When MgTa2S4 (Pmma, no. 51) is calculated with r2SCAN meta-GGA, the calculated density is 6.83 g/cm^3, the decomposition energy (negative if stable) is -5 meV/atom and the cohesive energy is 5.59 eV/atom.